DFT results

rev-vdW-DF2 gives an ordered monolayer of the thiol C12H10S (R-SH → RS* + H*, R = biphenyl-4-yl, H* on a surface anion) on bare monoclinic ZrO2(-111) (4.51 molecules per nm², 2 per cell) (remark: protons moved, so the layer isn't quite the equation's product) a mean number of bonds to the surface of 1 per molecule and a mean bond length from the molecule's S to the surface's Zr of 2.83 Å.

HSE06 on r2SCAN geometries gives V_Ge at the 30° Shockley partial dislocation line in Ge in Fd-3m (Burgers vector 1/6⟨112⟩, line along ⟨110⟩, glide plane (111), core structure: glide set, with its core atoms paired along the line, one defect per 16.1 Å of line) (remark: not checked against measurements; an electronic state is unsure) a transition level above the bulk valence band (-2/-3, in the bulk) of 0.56 eV.

r2SCAN+rVV10 gives the reaction Mo(C6H6)2 → C12H11Mo* + H* (by C-H scission) on clean Co(0001) (lateral cell area: 0.84 nm²) (remark: this method missed its lab check on barriers; a higher saddle may lie on the way; crowded by its periodic images; the adsorbed molecule has a nearly broken bond) an activation barrier (from the adsorbed state) of 0.68 eV.

r2SCAN ΔSCF predicts that an In atom (with a share of the trapped electrons; neighbours O at 2.16, 2.19, 2.22, 2.25 and 2.43 Å; nearest metal In at 3.01 Å; 2.09 Å from the defect) at an O vacancy (charge 0; the missing O was bonded to 3 In; nearest metals In at 1.4 Å, In at 2.1 Å, In at 2.2 Å, In at 3.2 Å and In at 3.6 Å) in In-Ga-Zn oxide (amorphous, 10:1:1 metal atomic ratio) (remark: not checked against measurements; a learned potential made the glass) has a core-level In 3d binding-energy shift (relative to its element's mean in the defect-free film) of -0.07 eV.

rev-vdW-DF2 predicts that the reaction Ti(N(CH3)2)2Cl* → Ti(N(CH3)2)2* + Cl* on Al-terminated Al3Ti(110) (remark: this method missed its lab check) has an activation barrier from the adsorbed reactant of 0.48 eV.

DFT (r2SCAN) gives an O atom (bonded to 1 In and 2 Ga; 3.02 Å from the defect) at an O vacancy (charge 0; the missing O was bonded to 2 In and 1 Ga; nearest metals In at 1.7 Å, In at 1.7 Å, Ga at 2.6 Å, Ga at 3.1 Å and Ga at 3.3 Å) in amorphous indium-gallium oxide (2:1 In:Ga) (remark: not checked against measurements; a learned potential made the glass; it may ionize in a larger cell; with the core hole its sign may differ) an initial-state O 1s binding-energy shift (relative to its element's mean in the defect-free film) of 0.05 eV and an initial-state O 1s binding-energy shift (relative to the same atom without the defect) of -0.21 eV.

transition-state theory on rev-vdW-DF2//r2SCAN+rVV10 predicts that TiCl4 adsorbed on a full inhibitor layer of acetylacetone (enol) (bound by Hacac → C5H7O2* + ½ H2; 3.4 per nm²) on bare TiN(100) (1.78 nm² cell) (remark: not checked against measurements; the adsorbed precursor is ionized, so this holds only at about one per cell; with estimated vibrations) has a Arrhenius activation energy of molecular desorption (250 °C) of 0.67 eV, a log10 of the rate constant of molecular desorption in s⁻¹ (150 °C) of 8.2, a log10 of the rate constant of molecular desorption in s⁻¹ (250 °C) of 9.8 and a log10 of the rate constant of molecular desorption in s⁻¹ (350 °C) of 10.8.

LAK on r2SCAN geometries gives an In atom (neighbours O at 2.12, 2.15 and 2.17 Å; H at 1.78 Å; nearest metal Ga at 3.34 Å; 1.78 Å from the defect) at an O vacancy holding one H (charge 0; as H on metal; the missing O was bonded to 4 In; nearest metals In at 2.1 Å, In at 2.2 Å, In at 2.6 Å, In at 2.7 Å and Ga at 3.6 Å) in amorphous InGaZnO4 of low density (5.53 g/cm³) (remark: not checked against measurements; a learned potential made the glass; the isotropic part lacks core polarization; this form is never the stable one in HSE06) an isotropic ¹¹⁵In hyperfine coupling of 635 MHz, a principal ¹¹⁵In hyperfine value (smallest in size) of 566 MHz, a principal ¹¹⁵In hyperfine value (middle in size) of 567 MHz and a principal ¹¹⁵In hyperfine value (largest in size) of 773 MHz.

r2SCAN ΔSCF on r2SCAN+rVV10 geometries predicts that a Cl atom (in ClMoO2; bonded to Mo, and to Ga of the surface) of the adsorbed product of the step MoO2Cl2 → MoO2Cl* + Cl* on pristine GaN(10-10) (adsorbed at a surface density of 1.01 × 10¹⁴ per cm²) (remark: not checked against measurements; the product may have lower forms) has a core-level Cl 2p3/2 binding-energy shift (relative to Cl bonded to Mo in gaseous MoO2Cl2) of -2.53 eV, an initial-state part of the Cl 2p3/2 shift (relative to Cl bonded to Mo in gaseous MoO2Cl2) of -0.83 eV and a final-state (screening) part of the Cl 2p3/2 shift (relative to Cl bonded to Mo in gaseous MoO2Cl2) of -1.70 eV.

rev-vdW-DF2 predicts that free-standing hexagonal BN monolayer with one B atom replaced by Pb (remark: the conduction band edge is a weakly bound state; such values missed their lab check) has a transition level below conduction band (+1/0) of 4.75 eV and a transition level below conduction band (0/-1) of 2.85 eV.

PBEsol ΔSCF on r2SCAN geometries gives Si at the Al position in alpha-Al2O3 in R-3c (charge +1, atom: Al with 6 O at 1.83 to 2.00 Å, 2.6 Å from the defect) (remark: such values missed their lab check, which had only other elements) a core-level Al 2p binding-energy shift (relative to the perfect crystal) of 0.50 eV.

rev-vdW-DF2//r2SCAN+rVV10 gives the reaction O-H* + SiPh(OMe)3 → O-SiPh(OMe)2* + MeOH (SiPh(OMe)3 = trimethoxy(phenyl)silane) on a-SiO2 slab with 4.1 surface OH per nm² (lateral cell area: 1.45 nm²) (remark: not checked against measurements; one patch of a glass that a learned potential made; the slab has a lower form) a reaction energy (from the separated reactants to the adsorbed products) of -1.30 eV, a reaction energy (from the separated reactants to the separated products) of -0.85 eV and a desorption energy of the gaseous product of 0.46 eV.

ωB97M-V//ωB97X-D3(BJ) predicts that e + GaCl2(PH3) → PH3 + GaCl2+ + 2e (dissociative ionization, gas phase) (remark: not checked against measurements) has a thermochemical threshold energy at 0 K of 8.53 eV.

CCSD(T)//ωB97X-D3(BJ) predicts that gaseous GeH2Cl (name: chlorogermyl radical) (remark: not checked against measurements) has a vertical ionization energy of 8.93 eV, an adiabatic ionization energy of 7.97 eV, a vertical electron affinity of 1.56 eV, an adiabatic electron affinity of 2.32 eV and an anion vertical detachment energy of 2.97 eV.

ωB97M-V without VV10//ωB97X-D3(BJ) predicts that gaseous Mo(CO)6 (name: hexacarbonylmolybdenum) has a dipole moment of 0.00 D.

ωB97X-D3(BJ) gives gaseous SbHF (name: fluorohydridoantimony) a Hirshfeld charge on the Sb atom of 0.33 e, a Hirshfeld charge on the H atom of -0.06 e, a Hirshfeld charge on the F atom of -0.27 e, a Hirshfeld spin population on the Sb atom of 0.92, a Hirshfeld spin population on the H atom of 0.02 and a Hirshfeld spin population on the F atom of 0.06.

PBEsol ΔSCF on r2SCAN geometries gives an Al–C defect pair (Al_Si–C_Si) in β-N4Si3 in P6_3/m (charge -1, atom: Al with 4 N at 1.83 to 1.86 Å, part of the defect) (remark: such values missed their lab check, which had only other elements) a core-level Al 2p binding-energy shift (relative to Al on Si's site at charge -1) of 0.13 eV.

optB88-vdW//rev-vdW-DF2 predicts that (CH3)3CNH adsorbed on tetragonal MoSi2(110) with mixed Mo/Si termination (remark: the same calculation in rev-vdW-DF2 missed its lab check) has a formation energy (against CH4(g), NH3(g) and H2(g)) of 1.57 eV.

r2SCAN on r2SCAN+rVV10 geometries gives a freestanding HfO2 membrane with (101) faces and 3 cation layers, derived from the polar oIII polymorph (Pca2_1) (polar axis: c, adsorbates: none, face labels: as-cut polarization) (remark: not checked against measurements) an energy of the crystal that it was cut from relative to the bulk monoclinic (P21/c) phase of 61.7 meV per cation.

ωB97M-V/C-PCM//B3LYP-D4 gives the process Sn(OH)2(CH3)(OSn(OH)2(CH3)) + H2O → Sn(OH)3(CH3) + Sn(OH)3(CH3) under aqueous conditions (1 mol dm⁻³ in pure water, undissociated forms, no explicit solvent) (remark: checked against only a few measurements) a Gibbs energy of reaction at 25 °C of -7.2 kJ/mol.

transition-state theory on r2SCAN+rVV10 predicts that Mo(CO)6 adsorbed on a full inhibitor layer of CF3COOH (bound by CF3COOH → C2OF3* + O* + ½ H2; 3.9 per nm²) on clean Mo(110) (lateral cell area: 1.54 nm²) (remark: not checked against measurements; with estimated vibrations) has a Arrhenius activation energy of molecular desorption (250 °C) of 0.53 eV, a log10 of the prefactor of molecular desorption in s⁻¹ (250 °C) of 16.4, a log10 of the rate constant of molecular desorption in s⁻¹ (150 °C) of 10.0, a log10 of the rate constant of molecular desorption in s⁻¹ (250 °C) of 11.3 and a log10 of the rate constant of molecular desorption in s⁻¹ (350 °C) of 12.1.

rev-vdW-DF2//r2SCAN+rVV10 predicts that the reaction MoCl5 → MoCl4* + Cl* at a full inhibitor layer of butanethiol (bound by BuSH + OH* → C4H9S* + H2O; 4.1 per nm²) on amorphous WO3 with 4.1 OH per nm² (a model of tungsten's native oxide) (1.46 nm² cell) (remark: not checked against measurements; one patch of a glass that a learned potential made) has a reaction energy (from the separated reactants to the adsorbed products) of -0.72 eV.

rev-vdW-DF2//r2SCAN+rVV10 predicts that the reaction H* + H* → H2(g) (recombinative desorption) at the two atoms of one dimer (Si-H and Si-H) on Si(001)-2×1 surface with a single subsurface Ga atom beneath the reactive site, otherwise clean (2.36 nm² slab cell) (remark: r2SCAN+rVV10 missed its lab check on barriers) has an activation barrier of 2.36 eV and a reverse barrier (from the adsorbed products) of 0.65 eV.

a collision-limit estimate on ωB97M(2)//PBE0-D3(BJ) predicts that the gas-phase reaction Co(OAc)2 → Co(OAc) + OAc (remark: not checked against measurements) has a log10 of an upper bound on the high-pressure rate constant in s⁻¹ (200 °C) of -32.2, a log10 of an upper bound on the high-pressure rate constant in s⁻¹ (300 °C) of -23.1 and a log10 of an upper bound on the high-pressure rate constant in s⁻¹ (400 °C) of -16.8.